4H-SiC in P63mc, F on C's site next to vanadium (V, which isn't a vacancy) on Si's site, 4H polytype, charge -1, spin 3/2, on the hexagonal site of Si and the quasi-cubic site of C, about Cs symmetry, nucleus: Si with 4 C at 1.84 to 1.91 Å, 3.17 Å from the atom with the most spin, mean of 2 alike / DD-PBE0 on HSE06 geometries (remark: the isotropic part lacks core polarization) / isotropic hyperfine constant a(²⁹Si): -8.64 MHz / A_dip(²⁹Si) (A∥ = A_iso + 2A_dip): -0.70 MHz
c-Si, Ga-Te pair (Ga_Si–Te_Si), charge 0, spin 1/2, about C3v symmetry, nucleus: Si with 4 Si at 2.36 Å, 4.48 Å from the atom with the most spin, mean of 3 alike, the higher in isotropic coupling's size of 2 such / r2SCAN on HSE06 geometries (remark: the cell is far too small for this state; sensitive to the k-mesh; the isotropic part lacks core polarization) / isotropic hyperfine constant a(²⁹Si): -22.7 MHz / A_dip(²⁹Si) (A∥ = A_iso + 2A_dip): 0.09 MHz
beta-Si3N4, B-Ti pair (B_Si–Ti_Si), charge 0, spin 1/2, about Cs symmetry, nucleus: Si with 4 N at 1.70 to 1.78 Å, 1.78 Å from the atom with the most spin / DD-PBE0 on HSE06 geometries (remark: the isotropic part lacks core polarization) / isotropic hyperfine constant a(²⁹Si): 25.0 MHz / A_dip(²⁹Si) (A∥ = A_iso + 2A_dip): 0.35 MHz
HfSiO4 in I41/amd, Al on Si's site next to B on Si's site, charge -1, spin 1/2, about Cs symmetry, nucleus: Si with 4 O at 1.63 to 1.64 Å, 4.15 Å from the atom with the most spin / r2SCAN on HSE06 geometries (remark: the isotropic part lacks core polarization) / isotropic hyperfine constant a(²⁹Si): 0.81 MHz / A_dip(²⁹Si) (A∥ = A_iso + 2A_dip): -0.16 MHz